First-principles data

Formula  Method  Remark  Binding energy of the free neutral atom to the sheet (positive if bound) [eV]
isolated sodium adatom on an unsupported 2H-MoS₂ monolayer  r²SCAN+rVV10  depends on the cell's size; not checked against measurements  1.61